{"formula": "cubic CoSi2", "sg": "Fm-3m", "case": "Ar randomly substituted for Co, c = 2.9/100 per lattice site, or 9% relative to Co sites only", "xc": "PBEsol", "remark": "many defects may have changed form on relaxing", "d_min(Ar–Ar) [Å]": 2.56, "closest Ar···Co contact [Å]": 2.82, "closest Ar···Si contact [Å]": 2.36, "d_min(Co–Co) [Å]": 3.20, "closest Co···Si contact [Å]": 2.16, "d_min(Si–Si) [Å]": 2.26}